Calculated properties

With PBE+D3(BJ), we obtain for a free-standing 2D crystal of Ta<sub>2</sub>NiSe<sub>5</sub> in Cmcm (2-layer stack) a mean nearest-neighbour distance of 2.468 Å, a distance between the outermost atomic planes of 10.77 Å and a mean interlayer distance of 6.375 Å.
With GGA-PBEsol, we obtain for a (010)-oriented surface of Ti<sub>2</sub>IrCo<sub>2</sub>Al in Amm2 (5.6 Å thin film) a mean nearest-neighbour distance of 2.429 Å, a film thickness (nucleus to nucleus) of 4.250 Å and a shortest interatomic contact of 2.326 Å.